DFT results

GaCo4Ge3 (R3) / r²SCAN / V/N: 12 A^3/atom